Simulation summary

formula; symmetry; functional; height above the crystal of the lowest other structure that a search finds, as a learned potential alone relaxes both [meV per atom]
BaSi3; P6_3/mmc, no. 194; a learned potential; 5
PbBeO2; C2221; a learned potential; -128